Calculated properties

the reaction Hf(CH3O)(MeCp)2(CH3)* → Hf(MeCp)2(CH3)* + CH3O* on Si-terminated HfSi(210) (axes b < c < a) by RPBE//rev-vdW-DF2 (remark: this method puts whole depositions too far uphill) => surface reaction energy ΔE, each adsorbate in its own cell 0.04 eV
monoclinic HfO2 (P21/c), Ta on Hf's site next to Y on Hf's site, charge -1, spin 1/2, about C1 symmetry, nucleus: O with 1 Hf at 2.00 Å, 1 Ta at 2.02 Å and 1 Y at 2.28 Å, 2.02 Å from the atom with the most spin by r2SCAN on HSE06 geometries (remark: in a test radical the isotropic part was over 25% off the all-electron value) => isotropic hyperfine parameter a for ¹⁷O 0.87 MHz, A_dip(¹⁷O) (A∥ = A_iso + 2A_dip) -3.26 MHz
uncovered (110) face of molybdenum, surface Mo atom (bonded to 10 Mo, and to N of the adsorbate; 0.1 Å above the adsorbate-free surface's top heavy atom) beside intact adsorbed HNEtMe, coverage 0.89 per nm² by r2SCAN ΔSCF on r2SCAN+rVV10 geometries (remark: its lab check passed, but had no case like this) => BE(Mo 3d5/2) relative to the Fermi edge with single-line experimental calibration 227.84 eV, E_B(Mo 3d5/2) − E_B(substrate Mo 3d5/2) -0.06 eV, Mo 3d5/2 core-level shift excluding final-state screening, relative to the same line of the substrate 0.10 eV, screening component of the substrate-referenced molybdenum 3d5/2 binding-energy shift -0.16 eV
a-InZnO (In:Zn = 1:1), In atom (bonded to 5 O; 2.72 Å from the defect) at interstitial H (charge +1; as a hydroxyl; nearest metals Zn at 2.5 Å, Zn at 2.5 Å, Zn at 2.5 Å, In at 2.7 Å and In at 2.8 Å) by r²SCAN (remark: such values missed their lab check, which had only other elements; a learned potential made the glass; includes a lasting rearrangement of the glass) => C_Q(¹¹⁵In) 201 MHz, quadrupole asymmetry parameter η 0.53
amorphous Al₂O₃ on an amorphous InGa₃Zn₂O₈ substrate, N on O's site with added H (charge 0; 1.0 Å into the amorphous InGa3Zn2O8 from the interface; nearest its centre are H at 0.5 Å, N at 0.5 Å and Ga at 2.1 Å) in a stack by PBEsol on HSE06 geometries (remark: atoms' shifts narrowly missed their lab check; one small model of the interface) => defect-induced initial-state Zn 2p core-level shift for one atom 3.3 Å from the defect center 0.06 eV, defect-induced initial-state O 1s core-level shift for one atom 3.5 Å from the defect center 0.09 eV, defect-induced initial-state Al 2p core-level shift for one atom 3.6 Å from the defect center 0.00 eV, defect-induced initial-state O 1s core-level shift for one atom 3.7 Å from the defect center 0.03 eV
HZO (HfZrO₄) (Pc), v_O-Hᵢ complex, on the O site with 1 Hf + 2 Zr neighbours at a mean 2.11 Å, net spin 0 μB at charge +1 and 1 μB at charge 0 by DD-r2SCAN (remark: one charge is never the lowest (negative U); the host also self-traps holes; such values missed their lab check) => emission linewidth at 0 K for hole capture by the 0 charge state 0.52 eV
PtF₆(ads) → PtF₅(ads) + F(ads) on Si-terminated PtSi(011), axes b < a < c, at an H precoverage of 2.5 nm⁻², 1.58 nm² cell by r2SCAN+rVV10//rev-vdW-DF2 (remark: the same calculation in rev-vdW-DF2 missed its lab check on clean surfaces' barriers; the clean surface's value is doubtful; further bonds break past the saddle) => difference in gas-referenced transition-state energy between the covered and clean surfaces (covered − clean) -0.04 eV
wurtzite aluminum nitride, Hf_Al-Nᵢ complex, charge +1, spin 1/2, about C1 symmetry, nucleus: Hf with 6 N at 2.02 to 2.68 Å, part of the defect, 2.05 Å from the atom with the most spin by PBEsol on HSE06 geometries => atomic spin population (Voronoi partitioning) -0.005 electrons
the gas-phase dissociative electron attachment e⁻ + Hf(NMe2)3(OAc) → Hf(NMe2)2(OAc) + NMe2⁻ by ωB97M-V//ωB97X-D3(BJ) (remark: not checked against measurements) => E_th (thermochemical, 0 K) 3.75 eV
β-Si3N4(0001) with 6.0 NH2 and 6.0 NH per nm², etch step (*N)2(*NH)Sn(NH2) + HF(g) → (*N)2(*NH)SnF + NH3(g) (HF replacing NH2; Sn in place of the reacting Si atom), 1.50 nm² cell by r2SCAN+rVV10 => zero-point energy correction to the barrier relative to the adsorbed reactant 0.01 eV, zero-point vibrational energy (ZPVE) contribution to the transition state energy relative to isolated reactants 0.09 eV, ΔE_ZPE of adsorption into the pre-reaction state 0.08 eV, ZPE contribution to the overall reaction energy (reactants and products both separated) 0.03 eV
hydroxylated bixbyite-type Y₂O₃(111) (3.1 bridging OH nm⁻²), band of the Y-O stretch of O bonded to Mo and Y (mixed with the Mo-Cl stretch of Cl bonded to Mo; one mode per cell) at the reacting site after the step O-H* + MoO2Cl2 → O-MoO2Cl* + HCl, 1.9 nm² cell by rev-vdW-DF2 (remark: such values missed their lab check in r2SCAN+rVV10; the product may have lower forms) => ν̃_harm 332 1/cm
threefold-coordinated Ga atom with one dangling bond and three N neighbours, near the interface between SiO₂ and the polar faces of GaN, 0.7 Å into the GaN from interface 1, the Ga face, (0001), of GaN against SiO2, total charge 0, reaction: among the atoms of Ga-H + HCl, a step that breaks Ga-H and O-H and forms Ga-Cl and H-H by r2SCAN+rVV10 (remark: one path at one site in one model; a more direct path may be much lower; not checked against measurements) => E_a (forward) 0.41 eV, reverse barrier 0.55 eV
lone Pd adatom at a square-microfaceted A step on Re(0001) by transition-state theory on r2SCAN+rVV10 (remark: this method missed its lab check on barriers; the prefactor is assumed, and may be tenfold off) => per-path rate constant for interlayer exchange down the step at 25 °C 0.046 s⁻¹, per-path rate constant for interlayer exchange down the step at 100 °C 27 s⁻¹, per-path rate constant for interlayer exchange down the step at 250 °C 37000 s⁻¹, per-path rate constant for interlayer exchange down the step at 400 °C 2.1e+06 s⁻¹
gas-phase protolysis MnCp2 + PH3 → Mn(PH2)Cp + CpH by PBE0-D3(BJ)//ωB97X-D3(BJ) (remark: the same calculation in ωB97M-V missed its lab check on activation energies; a ground state's spin is unsure) => activation enthalpy at 298 K (from separated reactants, sextet path) 68.4 kJ/mol
niobium disilicide (NbSi₂) (P6₂22), Ru dissolved, rich limits set by the pure elements or spontaneous vacancies, ignoring other compounds by r²SCAN (remark: not checked against measurements) => equilibrium activation energy for diffusion by the interstitial mechanism, relative to its most stable site (Nb-rich limit) 3.29 eV, equilibrium activation energy for diffusion by the interstitial mechanism, relative to its most stable site (Si-rich limit) 4.90 eV
tungsten diselenide (WSe₂), primary knock-on selenium atom, 2H polytype, bonded to 3 W, 150-atom cell at 0 K, at r2SCAN+rVV10's lattice, kicked along [-0.18 -0.82 1 0.12], 50° from pointing at a bonded neighbour, on a line that passes 0.8 Å from the W atom 4.1 Å ahead, one trajectory after a recoil of 51.4 eV by HSE06 on r2SCAN geometries (remark: not checked against measurements) => maximum potential energy along the trajectory relative to the perfect crystal 39.27 eV
wurtzite gallium nitride, Zn_Ga-v_Ga complex, net spin 2 μB at charge 0 and 3 μB at charge -1, in a metastable form at charge 0 by DD-r2SCAN (remark: the same atoms are lower as another defect; may be a broken-symmetry spin state; the spin is unsure) => offset ΔQ of the potential energy curve minima for charge states 0 and -1 1.84 amu^½ Å, peak atomic displacement for the 0/-1 charge-state pair 0.17 Å
amorphous Si2N2O with 1.7 NH2, 3.4 OH and 3.4 NH per nm², etch step (*NH)2(*O)Si(OH) + HF(g) + H2O(g) → (*NH)2(*O)SiF + H2O(g) + H2O(g) (HF replacing OH, with H2O as the proton's relay), at the Si that starts bonded to O at 1.62, O at 1.66, N at 1.70 and N at 1.73 Å, whose 1.62 Å bond breaks, 1.18 nm² cell by HSE06-D3(BJ)//r2SCAN+rVV10 (remark: not checked against measurements; one patch of a glass that a learned potential made; one site of one small amorphous model; the surface is metastable, as it has a lower form) => pre-reaction coadsorption energy of the two molecules (negative values indicate binding) -1.54 eV
Ga₂O₃ (amorphous), one triplet O2 molecule, at one cell's lowest site, centred 2.13 Å from the nearest atom of the undisturbed glass, closest contact O to O 2.50 Å, at rest by r2SCAN+rVV10 (remark: a learned potential made the glass; bonds of the glass change; the search can miss sites where the gas takes an electron or reacts) => total Bader charge of the molecule -0.09 e, on-molecule spin as a fraction of the free-molecule spin (S/S_free) 0.96, bond length of the molecule 1.225 Å, maximum displacement magnitude among the glass matrix atoms 0.48 Å, ΔE_strain of the amorphous host 0.31 eV, ΔE_strain remaining in the host after gas removal 0.04 eV
Zr(CH3)2Cp2 adsorbed on Si-terminated ZrSi2(021) (axes c < a < b) by r2SCAN+rVV10//rev-vdW-DF2 (remark: the same calculation in rev-vdW-DF2 missed its lab check on binding energies) => harmonic-oscillator adsorption free energy at 10 Pa, 200 °C 0.06 eV, harmonic-oscillator adsorption free energy at 10 Pa, 300 °C 0.35 eV, harmonic-oscillator adsorption free energy at 10 Pa, 400 °C 0.64 eV
B on Si's site with added H near the interface of pseudomorphic Si0.75Ge0.25 on Si(001), 7.5 Å into the Si from interface 1 by r²SCAN (remark: one site in one model; not checked against measurements) => passivation reaction energy relative to H₂ molecules, with the Fermi level at Si₀.₇₅Ge₀.₂₅ midgap (negative if exothermic) 0.75 eV
rhodium aluminide (RhAl) (Pm3̄m), vacancy-assisted Mg migration, on Al's site, paired with a vacancy of Al by r²SCAN (remark: this method missed its lab check) => E_a for diffusion at constant c_v 2.29 eV
MgZnO₂, Pmc2₁ phase, with 6.25% of Zn replaced by Sn (1.3 × 10^21 cm^-3), ordered alloy, periodic array of neutral dopants, at the undoped r2SCAN lattice, no spin-orbit coupling by LAK on r2SCAN geometries (remark: not checked against measurements) => ΔE_VBM (doped minus undoped, host cores aligned) -0.021 eV, fraction of spectral weight preserved at the valence band edge 86 %, Sn share of the VB edge 0.0 %
In-Ga-Zn oxide (amorphous, 1:3:2 metal atomic ratio), O atom (neighbours Ga at 1.82 Å (which has 4 O), Zn at 2.04 Å (5 O), In at 2.11 Å (6 O)), defect-free, quenched sample 5, 1 eV broadening, energy scale calibrated to ZnO's measured peak by LAK with a full core hole on r2SCAN geometries (remark: not checked against measurements; a learned potential made the glass) => O K-edge absorption cross section at the 1st of 4 peaks 0.89 Mb, X-ray absorption cross-section σ at the 2nd of 4 O K-edge peaks 0.93 Mb, O K-edge absorption cross section at the 3rd of 4 peaks 0.43 Mb, photoabsorption cross-section σ at O K-edge peak 4 of 4 0.45 Mb
Mo3Si (Pm-3n), Pt on Mo's site by RPBE on r2SCAN geometries (remark: not checked against measurements) => heat of solution of platinum (references: bulk Pt and bulk Mo) 1.19 eV
rutile germanium dioxide (P4₂/mnm), Ga_Ge-Sb_Ge complex, charge 0, atom: O with 1 Ge at 1.87 Å, 1 Sb at 1.93 Å and 1 Ga at 1.96 Å, 1.9 Å from the defect by r²SCAN => QTAIM atomic charge of O in the ground state -1.29 e, change in O Bader charge relative to the perfect crystal 0.00 e
C on Si's site near the interface of SiO2 on the polar faces of 4H-SiC (model 3), 0.8 Å into the 4H-SiC from interface 1, the Si face, (0001), of 4H-SiC against SiO2, at a site bonded to 3 C + 1 O by HISS (remark: one site in one model; its rebonding leaves an atom further out short of a bond; the same calculation in HSE06 missed its lab check) => spacing of the (q/q−1) and (q+1/q) charge transition levels, U_eff = ε(q/q−1) − ε(q+1/q), at q = +1 -0.26 eV
H-passivated Si(001)-2×1, reaction CH3(g) + H* → CH4(g) (abstraction by a radical) at a surface Ge atom next to Ge, 2.36 nm² cell by HSE06-D3(BJ)//r2SCAN+rVV10 with a ωB97M-V cluster correction (remark: not checked against measurements) => adsorption energy E_ads of the reactant (negative = exothermic) -0.15 eV, overall reaction energy ΔE (isolated reactants → isolated products) -1.57 eV, energy of reaction with all products still adsorbed, relative to the isolated reactants -1.71 eV, desorption energy of the gaseous byproduct 0.13 eV
the reaction SiI3OC(CH3)(CHC(CH3)(O))* → SiI2OC(CH3)(CHC(CH3)(O))* + I* on Ni/Si-terminated NiSi(010) (axes b < a < c) by harmonic transition-state theory on rev-vdW-DF2 (remark: this method missed its lab check on barriers; a lower, chelated state may have been missed; the barrier may be too low, as DFT didn't follow the whole path; it probably has a faster way to split) => log10 of the forward rate constant in s⁻¹ at 200 °C 10.1, log10 of the forward rate constant in s⁻¹ at 300 °C 10.6, log10 of the forward rate constant in s⁻¹ at 400 °C 11.0
*RhH(PF₃)₄ → *Rh(PF₃)₄ + *H on NH*-precovered Rh(111), 5.7 NH* nm⁻², 1.57 nm² cell by RPBE//rev-vdW-DF2 (remark: any barrier to entering the layer is left out) => transition-state energy relative to the gas-phase reactant 2.10 eV
diamond-cubic germanium, B_Ge-Oᵢ complex, at the measured lattice, charge -1, C1 but nearly Cs symmetry, atom: the defect's O, with 1 B and 1 Ge as neighbours by r²SCAN => on-site force constant along the stiffest axis (all other atoms fixed) 47.6 eV/Å², intermediate principal value of the onsite force-constant tensor Φ_ii (all other atoms clamped) 5.16 eV/Å², on-site IFC (softest axis, other atoms fixed) 1.20 eV/Å²
the gas-phase ion-pair formation e⁻ + GeCl2(NMe3) → GeCl(NMe3)⁺ + Cl⁻ + e⁻ by CCSD(T)//ωB97X-D3(BJ) (remark: not checked against measurements) => E_th (thermochemical, 0 K) 6.60 eV